DFT results

- the gas-phase dissociative electron attachment e⁻ + BuPO3H2 → CH3CH2CH2CH2P(O)OH⁻ + OH, parent molecule: butylphosphonic acid: ωB97M-V//ωB97X-D3(BJ) (remark: not checked against measurements) thermochemical threshold energy at 0 K 3.21 eV
- a-InGaZnO₄ functionalized with OH at 6.9 groups/nm², N atom (bonded to 2 C and Ti; accepting an H bond from O; one of 3 alike) of intact adsorbed Ti(NMe2)4, coverage 0.86 per nm²: HSE06 ΔSCF on r²SCAN+rVV10 geometries (remark: its lab check passed, but had no case like this; one small patch, and a learned potential made the glass; the surface is metastable, as it has a lower form) core-level N 1s binding energy (from the vacuum level of the adsorbate-free surface, calibrated to one measured line) 402.54 eV